1. Mn2NiAl3 (space group P4/mmm), (110) surface, 7.8 Å film: SevenNet-0 (machine-learned potential) surface energy γ 1.6 J m⁻²
2. PtSi4P4 (space group P1), Ge-on-Si substitution (site 4 of 4), on 1 of 16 sublattice sites: r2SCAN-L calculated highest occupied to lowest unoccupied eigenvalue gap 0.079 eV